Calculated properties

Within GAM, O2Se (Pmc2_1, orthorhombic) (+1% biaxial strain in the (010) plane) is found to have a conduction-band effective mass of 1.28 m_e.
Within SCAN+rVV10, CsF4Sb (C2, monoclinic) is found to have a conduction-band effective mass of 1.28 m_e.
SSe5SiSn2 (P3m1, trigonal) was studied in mBEEF, where its conduction-band effective mass equals 0.54 m_e.
Within r²SCAN+D4+SOC, CdRb2Sb2Sr (P-4m2, tetragonal) is found to have a conduction-band effective mass of 0.13 m_e.